DFT results

crystal & space group & theory & remark & formation energy [eV per atom] \\
\hline
monoclinic Ce2Ni2Al3Si5 (cerium nickel aluminum silicide) & #8 & LDA & doubtful: it includes the strain energy of another functional's geometry & -0.55 \\
monoclinic HgZn2Se3 (mercury zinc selenide) & #9 & r2SCAN & - & -0.64 \\
BeZnSiGeAs4 & I-4 & WC & - & -0.16 \\
tetragonal intermetallic MgLaZn2In & #119 & PBEsol & - & -0.36 \\
orthorhombic intermetallic Pd2Bi & #36 & HSE06 & - & -0.44 \\
triclinic ordered Cd0.8Zn0.2Se0.4S0.6 & #1 & PET-OMat-S (machine-learned potential) & - & -0.66 \\
rhombohedral intermetallic CaSn2 & #166 & PBEsol & - & -0.50 \\
orthorhombic Na2SnI4 (sodium tin iodide) & #65 & r2SCAN & - & -1.22 \\